Calculated properties

Task: estimate the r²SCAN result for an O atom (bonded to 2 In and 2 Ga; 3.39 Å from the defect) at an O vacancy holding one H (charge +1; as H on metal; the missing O was bonded to 2 In, 1 Ga and 1 Zn; nearest metals Ga at 1.9 Å, Zn at 2.1 Å, In at 2.3 Å, In at 2.7 Å and In at 3.2 Å) in a-In–Ga–Zn–O with cation ratio In:Ga:Zn = 3:2:1 (remark: not checked against measurements; a learned potential made the glass; without the cell's charged background, about 0.2 eV higher per unit of positive charge; with the core hole its sign may differ).
Answer: ΔE_B(O 1s, initial state) with respect to the pristine-film O average 0.72 eV and initial-state chemical shift of the O 1s XPS binding energy from the same atom's defect-free value 0.12 eV

Task: estimate the r²SCAN+rVV10 result for a single Cr adatom on clean NiSi(010) (Pnma setting with b as the shortest axis) (remark: this method missed its lab check on metal adatoms; the thin slab distorts; the surface is metastable, as it has a lower form; one such structure, met by chance).
Answer: adsorption energy referenced to the free atom, for the incorporated or reconstructed state -3.913 eV

Q: What does r²SCAN-D4/SMD//B3LYP-D4 with no outer waters give for the complexation of aqueous [Sb(OH)3] by H4SiO4 to form [Sb(H3SiO4)(OH)2] with loss of H2O (ligand, in any protonation state: silicate) (remark: not checked against measurements, and ωB97M-V/SMD's mean absolute error on binding constants is 9.3 log units)?
A: The common logarithm of the reaction equilibrium constant at 25 °C is 0.1.

Q: What does LAK on r²SCAN geometries give for an O atom (bonded to 4 In and 1 Zn; 3.97 Å from the defect) at interstitial H (charge +1; as a hydroxyl; nearest metals In at 2.6 Å, In at 2.6 Å, In at 2.6 Å, In at 2.8 Å and Zn at 2.8 Å) in amorphous In-Zn mixed oxide with a molar In-to-Zn ratio of 5:1 (remark: such values missed their lab check; a learned potential made the glass; includes a lasting rearrangement of the glass)?
A: The NQCC C_Q for ¹⁷O is 1.35 MHz.

Q: What does HSE give for a S-on-N substitution neighboring a Ti-on-Al substitution (SN–TiAl) in aluminium nitride (charge +1, spin 1/2, about Cs symmetry, nucleus: N with 3 Al at 1.88 to 1.91 Å and 1 Ti at 1.91 Å, 1.91 Å from the atom with the most spin)?
A: The p contribution to the site's PAW-sphere spin magnetisation is -0.018 electrons.

Task: estimate the r²SCAN+rVV10 result for the etch step (*N)2(*NH)SiF + HF(g) → (*N)(*NH)SiF2 + *NH (HF breaking the Si-N back bond (to *N), with a neighbouring group of the surface as the proton's relay) on β-Si3N4(0001) with 6.0 OH and 6.0 NH per nm² (1.50 nm² cell) (remark: the surface is metastable, as it has a lower form; charges from the smooth valence density).
Answer: overall Bader (AIM) charge on the atoms of gas-phase origin with the products adsorbed on the surface -0.22 e

Q: What does RPBE give for MoP (P-6m2) (WC-type structure, in tension along [0001], other stresses relaxed)?
A: The true tensile stress at 15% strain is 30.7 GPa.

Task: estimate the HSE result for a Ge vacancy near the interface of pseudomorphic Si on Si0.75Ge0.25(001) (z = 7.5 Å into Si0.75Ge0.25, with z = 0 at interface 1, site surrounded by 2 Ge and 2 Si nearest neighbours) (remark: one site in one model; one charge is only metastable; includes a wider rearrangement of the stack; this method missed its lab check).
Answer: (+2/+1) charge transition level above the VBM of Si0.75Ge0.25 -0.08 eV, trap level (+2/+1) below E_C of Si0.75Ge0.25 1.09 eV, (+2/+1) charge transition level above the Si VBM 0.08 eV and depth of the (+2/+1) transition level below the Si conduction band edge 0.90 eV

Task: estimate the r²SCAN+rVV10 result for a surface Hf atom (bonded to 4 O and 2 H, and to Si of the adsorbate; 0.8 Å below the adsorbate-free surface's top heavy atom) beside intact adsorbed trisilylamine on bare, unpassivated (001) surface of the monoclinic polymorph of HfO2 (surface coverage 0.95 nm⁻²) (remark: the surface is metastable, as it has a lower form; at best metastable, as a reacted form is lower; a bond of the surface opens).
Answer: minimum Hf–O bond length 1.90 Å, Hf-O bond length (max) 2.20 Å, minimum Hf–H bond length 2.03 Å, Hf-H bond length (max) 2.07 Å and Hf–Si bond length to the adsorbate 2.94 Å

Q: What does binary-encounter-Bethe (BEB) theory on Hartree-Fock orbitals with an ωB97M-V threshold give for gaseous As(NH2)(OtBu)2 (name: aminobis(tert-butoxy)arsine) (remark: not checked against measurements)?
A: The total ionisation cross section σ_ion for 70 eV electrons is 29.0 Å², the total ionisation cross section σ_ion for 100 eV electrons is 28.7 Å², the total ionisation cross section σ_ion for 200 eV electrons is 23.1 Å², the total ionisation cross section σ_ion for 500 eV electrons is 13.7 Å² and the total ionisation cross section σ_ion for 1000 eV electrons is 8.35 Å².

Task: estimate the r²SCAN with semicore states result for an O atom (bonded to 1 Ga and 3 Zn at 1.85 to 2.19 Å) in a-In–Ga–Zn–O with cation ratio In:Ga:Zn = 1:1:4 (quenched, defect-free, sample ID 5) (remark: such values missed their lab check; a learned potential made the glass).
Answer: NQCC C_Q for ¹⁷O -2.98 MHz

Task: estimate the HSE result for a N-on-O substitution neighboring a vacant In site (NO–VIn) in monoclinic indium gallium zinc oxide (P2/m, #10) (Ga and Zn ordered in rows, charge -1, spin 1/2, on the In site with 6 O at a mean 2.19 Å and the O site with 1 Ga and 3 In at a mean 2.15 Å, about C1 symmetry, nucleus: In with 5 O at 2.10 to 2.27 Å and 1 N at 2.23 Å, 2.23 Å from the atom with the most spin) (remark: this charge is never the stable one; the isotropic part lacks core polarization).
Answer: ¹¹⁵In isotropic hyperfine constant -126 MHz and b(¹¹⁵In) (A∥ = a + 2b) 3.51 MHz

Task: estimate the HSE06 on r²SCAN geometries result for an O atom (bonded to 1 Ga and 2 Zn; to 1 In, 1 Ga and 1 Zn without the defect; 3.29 Å from the defect) at interstitial H (charge -1; as a hydroxyl; nearest metals Zn at 2.4 Å, In at 2.5 Å, Zn at 2.7 Å, In at 2.9 Å and In at 3.0 Å) in a-In–Ga–Zn–O with cation ratio In:Ga:Zn = 2:1:2 (remark: such values missed their lab check; a learned potential made the glass; it may ionize in a larger cell; metals trap two of the electrons, and in HSE06 such forms are almost never as stable as charge +1).
Answer: NQCC C_Q for ¹⁷O 5.25 MHz

Task: estimate the rev-vdW-DF2 result for the reaction Ru(acac)3(g) + 2 CH3OH(g) → Ru(s) + Hacac(g) + 9/2 CH3CHO(g) + 3/2 CH2CO(g) (Hacac: acetylacetone (enol), acac: acetylacetonate) (remark: this method missed its lab check, putting depositions too far uphill).
Answer: electronic energy of reaction 3.15 eV, reaction Gibbs energy at 200 °C with all gaseous species at partial pressures of 1 bar -0.84 eV, reaction Gibbs energy at 300 °C with all gaseous species at partial pressures of 1 bar -1.55 eV and reaction Gibbs energy at 400 °C with all gaseous species at partial pressures of 1 bar -2.27 eV

Q: What does DD-PBE0 on HSE06 geometries give for N on O's site next to Ti on In's site in bixbyite In2O3 (Ia-3) (charge +1, spin 1/2, on the In site with 6 O at a mean 2.19 Å, about C1 symmetry, nucleus: N with 1 Ti at 2.02 Å and 3 In at 2.21 to 2.50 Å, part of the defect and with the most spin) (remark: this charge is never the stable one)?
A: The ¹⁴N isotropic hyperfine coupling constant is 22.3 MHz, the nitrogen-14 anisotropic hyperfine parameter (A∥ − a)/2 is 35.9 MHz, the ¹⁴N nuclear quadrupole coupling constant is 4.96 MHz and the local spin population from Voronoi analysis is 0.818 electrons.

Q: What does r²SCAN ΔSCF on r²SCAN+rVV10 geometries give for a Mg atom (in C5H5Mg; bonded to 5 C, and to 3 Ir of the surface) of reacted MgCp2 (split into C5H5Mg (on Ir) and C5H5 (on Ir)) on clean Ir(111) (surface coverage 0.98 nm⁻²) (remark: not checked against measurements; other products may be lower)?
A: The core-level Mg 2p3/2 binding-energy shift (relative to Mg bonded to 10 C in gaseous MgCp2, after adding the adsorbate-free surface's work function) is -1.55 eV, the initial-state part of the Mg 2p3/2 shift (relative to Mg bonded to 10 C in gaseous MgCp2, after adding the adsorbate-free surface's work function) is 0.91 eV and the final-state (screening) part of the Mg 2p3/2 shift (relative to Mg bonded to 10 C in gaseous MgCp2, after adding the adsorbate-free surface's work function) is -2.46 eV.